Simulation summary

formula  symmetry  case  functional  remark  result  experiment
Ta2NbW13  Amm2  -  SG4  -  computed electronic band gap 0.00 eV  -
Au2Ca2Cu  Immm  -  MACE-MPA-0 (machine-learned potential)  -  min. optical phonon freq. at Γ (imag. as negative) 60.10 cm-1  -
Cd4GeO16Sn5  P-1  neutral O vacancy (site 8 of 8), relative to the pure elements, supercell of 26 atoms  WC  doubtful: it includes the strain energy of another functional's geometry  formation energy E_f 2.57 eV  -
Pd7Si2Y  I4/mmm  (100) slab, film thickness 8.0 Å  r²SCAN+D3(BJ)  -  WF 4.38 eV  -
AgAuHf  P4/nmm  (100) slab, film thickness 6.9 Å  HISS+SOC  -  computed electronic band gap 0.00 eV  -
OTi3Zn2  -  (001)-oriented film, thickness: approx. 8 Å, indexing: ordered cell  TASK  -  near-Fermi-level density of states (DOS, window half-width ≈ 0.2 eV) 0.661 states/eV per atom  -
Al3FeSi2Ti3  P31m  -  HSE06  -  near-Fermi-level density of states (DOS, window half-width ≈ 0.4 eV) 0.444 states/eV per atom  -
Al3Au2Hf2RhZr  Amm2  Zr-site Ta, 1-in-4 replacement  PBEsol  -  ΔE_sub 1.37 eV  -
8H-CSi  -  -  HSE06  -  computed largest gap near EF 2.661 eV; computed ε(lowest unoccupied) − ε(highest occupied) 2.661 eV  band gap 2.86 eV (8H, indirect, exciton gap)
MgZnTe2  Fdd2  -  PET-OMat-S+D3(BJ) (machine-learned potential)  -  volume 30.6 Å³ per atom  -
Ga2NbTa2  P4/mbm  Ta-site Ti, 1-in-12 replacement  r2SCAN  -  near-Fermi-level density of states (DOS, window half-width ≈ 0.4 eV) 0.381 states/eV per atom  -
tetragonal CdCu2GeSe4  -  -  HSE06  -  computed largest gap near EF 0.856 eV; computed ε(lowest unoccupied) − ε(highest occupied) 0.856 eV  band gap 1.2 eV (α, stannite type)
Cl4KOOs  C2/m  2D slab, 1-layer  r²SCAN+D3(BJ)  -  cleavage energy Ecl 0.25 J m-2  -
Al3Ga2P5  Cm  -  PBEsol  -  volume 20.3 Å³ per atom  -
BBrCl4Sc4  C2/m  -  BEEF-vdW  -  near-Fermi-level density of states (DOS, window half-width ≈ 0.4 eV) 0.396 states/eV per atom  -
B2C2Sr  I4/mcm  (101) slab, film thickness 8.9 Å  WC  doubtful: it includes the strain energy of another functional's geometry  γ_surf 1.31 J m-2  -